DFT results

crystal	symmetry	system	functional	remark	magnetic moment per atom [μ_B/atom]	experimental value
intermetallic CoIn	No. 221	on the lattice of RhIn	PBEsol	-	0.26	-
Gd3RbK2S6 (gadolinium rubidium potassium sulfide)	No. 12	-	B1WC	-	1.75	-
intermetallic TaTiMn4	No. 216	-	mBEEF	doubtful	0.88	-
Al2CrN3 (aluminum chromium nitride)	No. 12	on the lattice of Sc2CrN3	HSE06	-	0.00	-
FeSi	P63/mmc	-	SCAN	-	1.03	FeSi (phase not stated): saturation moment per atom = 0.1 μB (5 K, disordered alloy, per Fe atom, magnetisation measurements)
CaFe2Si2	I4/mmm	-	SCAN+rVV10	-	0.78	-
YTiS (yttrium titanium sulfide)	No. 129	-	TM	-	0.21	-
MnPbO3 (manganese lead oxide)	No. 148	-	vdW-DF-cx	-	0.00	-